Simulation summary

PdNiIn2 (space group Fm-3m), neutral Pd on the Ni site, 32 atoms per supercell | PBEsol | density of states within about 0.4 eV of the Fermi energy: 0.424 states/eV per atom
Si8Ge5CSn2 (space group Pm) | PBEsol | density of states within about 0.4 eV of the Fermi energy: 0.140 states/eV per atom | mixing energy relative to Si4C3Sn and Si4Ge3Sn in the R3m structure: 107.1 meV atom⁻¹
Pd3Pt3AlIn (space group C2/m) | optB88-vdW | density of states within about 0.4 eV of the Fermi energy: 0.765 states/eV per atom | G_VRH: 56.39 GPa | E_VRH: 153.3 GPa | polycrystalline Poisson's ratio ν (Hill average): 0.359 | speed of sound (longitudinal, polycrystalline): 4.331 km/s | speed of sound (shear waves, polycrystal): 2.031 km/s
MgGa8 (space group I4/mmm) | WC | density of states within about 0.4 eV of the Fermi energy: 0.389 states/eV per atom
Sc3PdAg2 (space group P4/mmm), neutral Pd vacancy, 24 atoms per supercell | optB88-vdW | density of states within about 0.4 eV of the Fermi energy: 1.007 states/eV per atom
Rh3Co (space group P63/mmc), neutral Rh on the Co site, 24 atoms per supercell | PBEsol | density of states within about 0.4 eV of the Fermi energy: 1.393 states/eV per atom | near-E_F spin polarization: 6.21 % | total spin moment m_s of the cell: 16.02 μB | maximum spin magnetic moment on a single atom: 1.952 μB
Zr2Mo6S15Cl (space group P1) | GFN1-xTB (tight binding) (remark: doubtful: it relaxed to a cell whose proportions differ from the given one's by over 8%) | density of states within about 0.4 eV of the Fermi energy: 0.305 states/eV per atom
MoN (space group P3m1), Nb substituting for Mo, 1 in 18 | r2SCAN | density of states within about 0.4 eV of the Fermi energy: 0.534 states/eV per atom
FeZn6 (space group Fm-3m), Ni dopant on a Fe site, 1 out of 4 | PBEsol | density of states within about 0.4 eV of the Fermi energy: 0.392 states/eV per atom | near-E_F spin polarization: -7.10 % | total spin moment m_s of the cell: 3.891 μB | maximum spin magnetic moment on a single atom: 1.362 μB
Ta2CrSe4Te2 (space group P3m1), Bi dopant on a Ta site (site 1 of 2), 1 out of 8 | TM | density of states within about 0.4 eV of the Fermi energy: 0.544 states/eV per atom | near-E_F spin polarization: 21.75 % | total spin moment m_s of the cell: 7.642 μB | maximum spin magnetic moment on a single atom: 2.421 μB
Ti2Ru3RhAl2 (space group Pmm2), neutral Rh vacancy, 32 atoms per supercell | rVV10 | density of states within about 0.4 eV of the Fermi energy: 0.378 states/eV per atom
PtCuAl (space group P-3m1) | r2SCAN+D3(BJ)-ATM | density of states within about 0.4 eV of the Fermi energy: 0.321 states/eV per atom
BaIrNiCu (space group R3m), Ag dopant on an Ir site, 1 out of 8 | r2SCAN+rVV10 | density of states within about 0.4 eV of the Fermi energy: 0.682 states/eV per atom
TcPdO4 (space group P21/c) | PBEsol | density of states within about 0.4 eV of the Fermi energy: 0.536 states/eV per atom
Ti3Ir2Sn3 (space group P-62m), Nb dopant on a Ti site, 1 out of 9 | SCAN+rVV10 | density of states within about 0.4 eV of the Fermi energy: 0.656 states/eV per atom
TaCo2Al5 (space group I4/mmm), neutral Co vacancy, 40 atoms per supercell | HSE06 | density of states within about 0.4 eV of the Fermi energy: 0.163 states/eV per atom
Sr3GaO (space group Pm-3m), neutral Sr on the Ga site, 40 atoms per supercell | HSE06 | density of states within about 0.4 eV of the Fermi energy: 0.479 states/eV per atom
L12 TbTl3, Y dopant on a Tb site, 25% Y doping | LDA (remark: not the ground state) | density of states within about 0.4 eV of the Fermi energy: 1.942 states/eV per atom | near-E_F spin polarization: -75.74 % | total spin moment m_s of the cell: 17.38 μB | maximum spin magnetic moment on a single atom: 5.760 μB
MnFeCo2Ni4 (space group C2/m) | PBEsol | density of states within about 0.4 eV of the Fermi energy: 1.133 states/eV per atom | near-E_F spin polarization: -9.66 % | maximum spin magnetic moment on a single atom: 2.807 μB
Ti5TaSb2 (space group P-4m2) | r2SCAN | density of states within about 0.4 eV of the Fermi energy: 1.298 states/eV per atom
In4HgSe3 (space group Pmn21), neutral In vacancy (site 1 of 3), 32 atoms per supercell | PBEsol | density of states within about 0.4 eV of the Fermi energy: 0.254 states/eV per atom
A15 V3Si, Pd dopant on a Si site, 1 out of 8 | PBEsol | density of states within about 0.4 eV of the Fermi energy: 1.142 states/eV per atom
V3Pd4 (space group P6/mmm), neutral vanadium on the Pd site (14-fold site), 28 atoms per supercell | HSE06 | density of states within about 0.4 eV of the Fermi energy: 0.651 states/eV per atom
RuRh6Pd (space group P4/mmm) | HSE06 | density of states within about 0.4 eV of the Fermi energy: 0.885 states/eV per atom
La3InO (space group R-3m) | optB88-vdW | density of states within about 0.4 eV of the Fermi energy: 0.733 states/eV per atom
InGa3N3As (space group Cm) | r2SCAN+SOC | density of states within about 0.4 eV of the Fermi energy: 0.053 states/eV per atom
Ba2Au4AlGe3 (space group P-4m2), Sr dopant on a Ba site, 25% Sr doping | HISS | density of states within about 0.4 eV of the Fermi energy: 0.349 states/eV per atom
W2TiMoS8 (space group Pmm2) | r2SCAN+rVV10 | density of states within about 0.4 eV of the Fermi energy: 0.257 states/eV per atom
FeNiB (space group Pnma), Ga dopant on a B site, 25% Ga doping | HSE06 | density of states within about 0.4 eV of the Fermi energy: 0.215 states/eV per atom | near-E_F spin polarization: -31.21 % | total spin moment m_s of the cell: 11.86 μB | maximum spin magnetic moment on a single atom: 3.133 μB
Zr2NiSi3 (space group Fmmm), Ta substituting for Zr (next to 2 Ni and 10 Si), 1 in 8 | HSE06 | density of states within about 0.4 eV of the Fermi energy: 0.215 states/eV per atom
Sc2Mo2Cr7Co (space group P21), intermediate pair | HSE06 | density of states within about 0.4 eV of the Fermi energy: 0.600 states/eV per atom
Ba2GaSi3 (space group Fmmm), neutral Ga vacancy, 24 atoms per supercell | OFR2 | density of states within about 0.4 eV of the Fermi energy: 0.445 states/eV per atom